{"formula": "gas-phase dissociation ZnH(OEt) → Zn(OEt) + H", "xc": "B2GP-PLYP-D3(BJ)//ωB97X-D3(BJ)", "remark": "not checked against measurements", "bond dissociation energy at 0 K [eV]": 3.36}
{"formula": "splitting of a free NbFCl4 molecule into neutral NbCl4 and F fragments", "xc": "ωB97M-V//ωB97X-D3(BJ)", "remark": "not checked against measurements", "bond dissociation energy at 0 K [eV]": 4.41}
{"formula": "the gas-phase dissociation BMe2(O2CH) → BMe(O2CH) + CH3", "xc": "PBE0-D3(BJ)//ωB97X-D3(BJ)", "remark": "not checked against measurements", "bond dissociation energy at 0 K [eV]": 3.31}
{"formula": "gas-phase dissociation AlH(NMe3) → AlH + NMe3", "xc": "ωB97M-V//ωB97X-D3(BJ)", "remark": "not checked against measurements", "bond dissociation energy at 0 K [eV]": 0.67}
{"formula": "gas-phase dissociation TeMe(NHMe) → Te(NHMe) + CH3", "xc": "B2GP-PLYP-D3(BJ)//ωB97X-D3(BJ)", "remark": "not checked against measurements", "bond dissociation energy at 0 K [eV]": 2.05}
{"formula": "gas-phase dissociation HfF4(NCMe) → HfF3(NCMe) + F", "case": "NCMe: acetonitrile", "xc": "ωB97M-V//ωB97X-D3(BJ)", "remark": "not checked against measurements", "bond dissociation energy at 0 K [eV]": 6.59}
{"formula": "gas-phase dissociation TaEtCl → TaCl + C2H5", "xc": "PBE0-D3(BJ)//ωB97X-D3(BJ)", "remark": "not checked against measurements; a ground state's spin is unsure", "bond dissociation energy at 0 K [eV]": 3.25}
{"formula": "gas-phase dissociation Mg(EtCp) → Mg + EtCp", "xc": "r2SCAN-D4//ωB97X-D3(BJ)", "remark": "not checked against measurements", "bond dissociation energy at 0 K [eV]": 2.00}
{"formula": "gas-phase dissociation SnH2(thf) → SnH(thf) + H", "case": "thf: tetrahydrofuran", "xc": "ωB97M-V//ωB97X-D3(BJ)", "remark": "not checked against measurements", "bond dissociation energy at 0 K [eV]": 2.77}
{"formula": "gas-phase dissociation SiH2(PMe3) → SiH(PMe3) + H", "xc": "r2SCAN-D4//ωB97X-D3(BJ)", "remark": "not checked against measurements", "bond dissociation energy at 0 K [eV]": 3.09}
{"formula": "splitting of a free AlH(OH)2 molecule into neutral Al(OH)2 and H fragments", "xc": "ωB97M-V//ωB97X-D3(BJ)", "remark": "not checked against measurements", "bond dissociation energy at 0 K [eV]": 3.72}
{"formula": "the gas-phase dissociation AlH(OMe) → Al(OMe) + H", "xc": "ωB97M-V//ωB97X-D3(BJ)", "remark": "not checked against measurements", "bond dissociation energy at 0 K [eV]": 1.28}
{"formula": "gas-phase dissociation In(dmae) → In + dmae", "case": "dmae: 2-dimethylaminoethoxo", "xc": "ωB97M-V//ωB97X-D3(BJ)", "remark": "not checked against measurements", "bond dissociation energy at 0 K [eV]": 3.79}
{"formula": "the gas-phase dissociation InCpMe → InCp + CH3", "xc": "r2SCAN-D4//ωB97X-D3(BJ)", "remark": "not checked against measurements", "bond dissociation energy at 0 K [eV]": 0.18}
{"formula": "gas-phase dissociation InH2Ph → InHPh + H", "xc": "r2SCAN-D4//ωB97X-D3(BJ)", "remark": "not checked against measurements", "bond dissociation energy at 0 K [eV]": 2.93}
{"formula": "the gas-phase dissociation W(CO)4(NH3) → W(CO)4 + NH3", "xc": "ωB97M-V//ωB97X-D3(BJ)", "remark": "not checked against measurements", "bond dissociation energy at 0 K [eV]": 1.51}
{"formula": "the gas-phase dissociation AlH(NMe2) → AlH + NMe2", "xc": "B2GP-PLYP-D3(BJ)//ωB97X-D3(BJ)", "remark": "not checked against measurements", "bond dissociation energy at 0 K [eV]": 2.56}
{"formula": "the gas-phase dissociation TiCl(OMe) → Ti(OMe) + Cl", "xc": "B2GP-PLYP-D3(BJ)//ωB97X-D3(BJ)", "remark": "not checked against measurements; a ground state's spin is unsure", "bond dissociation energy at 0 K [eV]": 5.38}
{"formula": "gas-phase dissociation AlMeI2 → AlI2 + CH3", "xc": "B2GP-PLYP-D3(BJ)//ωB97X-D3(BJ)", "remark": "not checked against measurements", "bond dissociation energy at 0 K [eV]": 3.31}
{"formula": "gas-phase dissociation HfMeF2 → HfF2 + CH3", "xc": "r2SCAN-D4//ωB97X-D3(BJ)", "remark": "not checked against measurements; the spin-orbit correction may lower a closed shell slightly too much", "bond dissociation energy at 0 K [eV]": 3.10}
{"formula": "cleavage of the CHF2–CN bond in gas-phase CHF2CN", "case": "parent molecule: difluoroacetonitrile", "xc": "ωB97M-V//ωB97X-D3(BJ)", "remark": "not checked against measurements", "bond dissociation energy at 0 K [eV]": 5.07}
{"formula": "splitting of a free SbH2 molecule into neutral SbH and H fragments", "xc": "ωB97M-V//ωB97X-D3(BJ)", "remark": "not checked against measurements", "bond dissociation energy at 0 K [eV]": 2.63}
{"formula": "splitting of a free OCH2CF3 molecule into neutral CF3CHO and H fragments", "case": "parent molecule: 2,2,2-trifluoroethoxyl radical", "xc": "r2SCAN-D4//ωB97X-D3(BJ)", "remark": "not checked against measurements", "bond dissociation energy at 0 K [eV]": 1.20}
{"formula": "gas-phase dissociation GaMe2(NC4H8) → GaMe(NC4H8) + CH3", "case": "ligand: pyrrolidino", "xc": "ωB97M-V//ωB97X-D3(BJ)", "remark": "not checked against measurements", "bond dissociation energy at 0 K [eV]": 3.31}
{"formula": "the gas-phase dissociation CHF2I → CF2I + H", "xc": "CCSD(T)//ωB97X-D3(BJ)", "remark": "not checked against measurements", "bond dissociation energy at 0 K [eV]": 4.18}
{"formula": "gas-phase dissociation AgCl(CNMe) → AgCl + CNMe", "case": "CNMe: methyl isocyanide", "xc": "ωB97M-V//ωB97X-D3(BJ)", "remark": "not checked against measurements", "bond dissociation energy at 0 K [eV]": 1.53}
{"formula": "the gas-phase dissociation WO2H → W(O)H + O", "xc": "B2GP-PLYP-D3(BJ)//ωB97X-D3(BJ)", "remark": "not checked against measurements", "bond dissociation energy at 0 K [eV]": 7.57}
{"formula": "splitting of a free RhClBr2 molecule into neutral RhBr2 and Cl fragments", "xc": "B2GP-PLYP-D3(BJ)//ωB97X-D3(BJ)", "remark": "not checked against measurements; a ground state's spin is unsure", "bond dissociation energy at 0 K [eV]": 2.50}
{"formula": "the gas-phase dissociation ScBr2(NH2) → ScBr(NH2) + Br", "xc": "PBE0-D3(BJ)//ωB97X-D3(BJ)", "remark": "not checked against measurements", "bond dissociation energy at 0 K [eV]": 4.67}
{"formula": "the gas-phase dissociation Ga(EtCp)Me → GaMe + EtCp", "xc": "ωB97M-V//ωB97X-D3(BJ)", "remark": "not checked against measurements", "bond dissociation energy at 0 K [eV]": 1.13}
{"formula": "gas-phase dissociation BH2(NHMe) → BH(NHMe) + H", "xc": "B2GP-PLYP-D3(BJ)//ωB97X-D3(BJ)", "remark": "not checked against measurements", "bond dissociation energy at 0 K [eV]": 4.45}
{"formula": "gas-phase dissociation MoCp(CO)(NO) → MoCp(NO) + CO", "xc": "PBE0-D3(BJ)//ωB97X-D3(BJ)", "remark": "not checked against measurements; the double hybrid and the other functionals disagree; a ground state's spin is unsure", "bond dissociation energy at 0 K [eV]": 2.17}